Computed values

compound, system, theory, remark, ¹¹⁵In NMR quadrupolar coupling parameter C_Q [MHz]
"a-InGaZnO4 (low density, 4.75 g/cc)", "In atom (bonded to 4 O; 2.50 Å from the defect) at interstitial H (charge -1; as H on metal; nearest metals Zn at 1.6 Å, In at 2.5 Å, Zn at 2.7 Å, Zn at 3.0 Å and In at 3.1 Å)", HSE06 on r2SCAN geometries, "such values missed their lab check, which had only other elements; a learned potential made the glass; usually not the lowest form at this charge; includes a lasting rearrangement of the glass", -377